Calculated properties

| Crystal | Space group | Case | Method | Remark | Formation energy relative to that of off-center O on Al's site, at the 4j Al site [eV] |
|---|---|---|---|---|---|
| Ni5Al3 | Cmmm | O at a vacancy of Ni near Ni on Al's site, replacing one 4j Al atom, with the a axis shorter than b | GGA-PBEsol | not checked against measurements; probably only metastable against splitting into two defects | -0.71 |